Computed values

r2SCAN gives wurtzite GaN a net spin moment of 0.00 μB per atom. PBE gives CrPd7C [I4mm, no. 107] a cell volume per atom of 14.4 Å³/atom.